Simulation summary

an N dangling bond (backed by two Si) with added H near the interface of Si3N4 on Si(001), 0.6 Å into the Si from interface 1 | HSE06 (remark: one site in one model; a lower structure may be missing; this method missed its lab check) | hydrogen binding energy relative to the interstitial 4.3 Å inside amorphous Si₃N₄, with the Fermi level at the silicon valence band maximum (positive if bound) 1.21 eV | EB for H relative to H_i 4.3 Å into a-Si₃N₄ (EF at Si midgap, EB > 0 bound) 1.48 eV | EB for H relative to H_i 4.3 Å into a-Si₃N₄ (EF at Si CBM, EB > 0 bound) 1.48 eV
pristine aluminum (111) substrate, C atom (bonded to 3 H and N; one of 6 alike) of intact adsorbed ZrCp(NMe2)3, adsorbate coverage of 0.91 per nm² | PBEsol ΔSCF on r²SCAN+rVV10 geometries (remark: its lab check passed, but had no case like this; partly dissociated, with a bond stretched by over 18%; the hole is probably overscreened in this small cell) | C 1s binding energy (referenced to the Fermi level, calibrated to one measured line) 285.72 eV
P on Si's site with added H near the interface of Si4O5N2 on Si(001), 7.7 Å into the Si from interface 1 | HSE06 (remark: one site in one model; a metastable level; its depth differs with its charge; this method missed its lab check) | +2/+1 trap level above the silicon valence band edge 0.44 eV | +1/0 trap level above the silicon valence band edge 0.06 eV
InP, Be-on-In substitution paired with a N-on-P substitution, charge +2, Cs symmetry, local vibrational mode: the 5th highest of 9 found about its light atoms | r2SCAN | fraction of the mode's kinetic energy on a P atom 2.16 Å from the defect's Be atom (larger fraction of 2 such atoms) 0.24 | fraction of the mode's kinetic energy on a P atom 2.16 Å from the defect's Be atom (smaller fraction of 2 such atoms) 0.23 | fractional contribution of the defect's nitrogen atom to the kinetic energy of the mode 0.16 | fraction of the mode's kinetic energy on a P atom 1.62 Å from the defect's N atom 0.15 | mode KE fraction on one nearby P 0.04 | fractional contribution of the defect's beryllium atom to the kinetic energy of the mode 0.04
cubic Y2O3 in Ia-3, N on O's site next to a vacancy of Y, charge +1, C1 symmetry, local vibrational mode: the 3rd highest of 3 found about its light atoms | PBEsol at r²SCAN's lattice (remark: its lab check passed, but had no case like this; the defect has a further local mode, which wasn't calculated; may lie within the host's longitudinal optical band) | harmonic vibrational wavenumber 627 cm^-1
ordered Hf₀.₅Zr₀.₅O₂ in Pc, monoclinic, W-on-Hf substitution paired with an O interstitial, polar orthorhombic phase, Hf and Zr in alternate (001) planes, charge -2, spin 1, about C1 symmetry, nucleus: O with 1 W at 2.01 Å, 1 Zr at 2.11 Å and 1 Hf at 2.15 Å, 2.01 Å from the atom with the most spin | r²SCAN on HSE06 geometries (remark: in a test radical the isotropic part was over 25% off the all-electron value) | ¹⁷O A_iso -1.82 MHz | anisotropic ¹⁷O hyperfine coupling constant b (A∥ = a + 2b) -2.04 MHz
gas-phase conversion of WBr₅ to W(PH₂)Br₄ via protonolysis by PH₃ with release of HBr | CCSD(T)//ωB97X-D3(BJ) (remark: the same calculation in ωB97M-V missed its lab check on transition metals' reaction enthalpies; strong spin-orbit coupling is left out) | ΔHr(T = 298 K) 26.6 kJ mol⁻¹
amorphous In-Zn oxide (In:Zn = 1:1), O atom (bonded to 2 In and 2 Zn; 3.79 Å from the defect) at an O vacancy holding one H (charge -1; as H on metal; the missing O was bonded to 3 In; nearest metals In at 2.1 Å, In at 2.2 Å, In at 2.3 Å, Zn at 3.1 Å and Zn at 3.2 Å) | LAK on r²SCAN geometries (remark: such values missed their lab check; a learned potential made the glass; it may ionize in a larger cell; metals trap two of the electrons, and in HSE06 such forms are almost never as stable as charge +1) | nuclear quadrupole coupling constant C_Q of ¹⁷O -1.45 MHz